Compound; Symmetry; System; Theory; Surface energy [J/m2]
In2GaTe2Se; I4mm; (100) surface, 8.4 Å film; r2SCAN+D4; 0.27
tetragonal Pb5Se2Te3 (100); #139; 6.7 Å film; DFT-r2SCAN; 0.49